{"formula": "Hg₂Zn₄STe₅", "sg": "Cm", "case": "neutral zinc vacancy (VZn) (site 4 of 4), 36-atom cell, from the pure elements", "xc": "SG4", "remark": "doubtful: it includes the strain energy of another functional's geometry", "defect formation enthalpy ΔHf [eV]": 2.4}
{"formula": "Ta₅W₃", "sg": "P4/mmm", "case": "neutral antisite tungsten on the tantalum sublattice (WTa) (site 2 of 3), 32-atom cell, Ta-rich", "xc": "r²SCAN", "defect formation enthalpy ΔHf [eV]": 0.1}
{"formula": "La₆SnO₁₂", "sg": "R3̄", "case": "neutral lanthanum interstitial (Laᵢ), 38-atom cell, from the pure elements", "xc": "GGA-PBEsol", "defect formation enthalpy ΔHf [eV]": -7.5}
{"formula": "La₂Zn₇Ga", "sg": "P4̄m2", "case": "neutral zinc vacancy (VZn) (site 2 of 5), 30-atom cell, from the pure elements", "xc": "HSE06", "remark": "doubtful: it includes the strain energy of another functional's geometry", "defect formation enthalpy ΔHf [eV]": 1.1}
{"formula": "Zr₆Ti₁₂O", "sg": "R3̄m", "case": "neutral hydrogen interstitial defect (Hᵢ), 38-atom cell, from the pure elements", "xc": "PET-OMAD-S (machine-learned potential)", "defect formation enthalpy ΔHf [eV]": -0.7}
{"formula": "Sc₅Pd₄Si₆", "sg": "C2/m", "case": "neutral silicon vacancy (VSi) (next to 2 Pd, 6 Sc and 1 Si), 30-atom cell, from the pure elements", "xc": "HSE06", "remark": "doubtful: it includes the strain energy of another functional's geometry", "defect formation enthalpy ΔHf [eV]": 3.2}
{"formula": "Sn₃Ge₃Si₈", "sg": "R3m", "case": "neutral germanium vacancy (VGe) (site 2 of 3), 42-atom cell, from the pure elements", "xc": "GGA-PBEsol", "remark": "doubtful: a label or description may not fit the structure that was computed", "defect formation enthalpy ΔHf [eV]": 1.3}
{"formula": "Ir₂RhGa₄", "sg": "I4/mmm", "case": "neutral hydrogen interstitial defect (Hᵢ), 28-atom cell, from the pure elements", "xc": "GGA-PBEsol", "defect formation enthalpy ΔHf [eV]": 0.4}
{"formula": "barium triselenide", "sg": "Pc", "case": "neutral selenium vacancy (VSe) (site 1 of 3), 32-atom cell, Se-rich", "xc": "r²SCAN", "remark": "doubtful: it relaxed to a cell whose proportions differ from the given one's by over 8%", "defect formation enthalpy ΔHf [eV]": 0.7}
{"formula": "Ba₂Mg₂Sb₂O", "sg": "P6₃/mmc", "case": "neutral barium vacancy (VBa) (6-fold site), 42-atom cell, from the pure elements", "xc": "vdW-DF2", "remark": "doubtful: it includes the strain energy of another functional's geometry", "defect formation enthalpy ΔHf [eV]": 4.3}
{"formula": "RhCo3Sb12", "sg": "R-3", "case": "neutral Rh-on-Co antisite, 32-atom cell, from the pure elements", "xc": "MACE-MPA-0 (machine-learned potential)", "defect formation enthalpy ΔHf [eV]": -0.8}
{"formula": "YScSe₂", "sg": "P4/mmm", "case": "neutral yttrium interstitial (Yᵢ), 32-atom cell, from the pure elements", "xc": "LDA", "remark": "doubtful: it includes the strain energy of another functional's geometry", "defect formation enthalpy ΔHf [eV]": 1.8}